DFT results

Q: What does HSE06 on r2SCAN geometries give for a Zn atom (bonded to 4 O; 3.83 Å from the defect) at an O vacancy holding one H (charge +1; as H on metal; the missing O was bonded to 2 In and 2 Ga; nearest metals Ga at 1.8 Å, In at 2.1 Å, Ga at 2.3 Å, In at 2.5 Å and In at 3.6 Å) in a-InGaZnO4 (cooling rate 270 K/ps) (remark: such values missed their lab check; a learned potential made the glass)?
A: The QCC C_Q for Zn-67 is 17.5 MHz.